Q: What does LAK on r²SCAN geometries give for an O atom (neighbours Ga at 1.80 Å (which has 3 O), Zn at 1.89 Å (4 O), In at 2.05 Å (6 O); 2.61 Å from the defect) at an O vacancy (charge +1; the missing O was bonded to 2 In and 1 Ga; nearest metals Ga at 1.8 Å, In at 2.0 Å, In at 2.5 Å, Ga at 3.5 Å and In at 3.5 Å) in amorphous InGaZnO4 (cooled at 270 K/ps) (remark: a learned potential made the glass; this form is never the stable one in HSE06)?
A: The l = 0 component of the spin population in the atom's PAW augmentation sphere is 0.007 electrons and the np↑ − np↓ within the atomic PAW sphere is 0.069 electrons.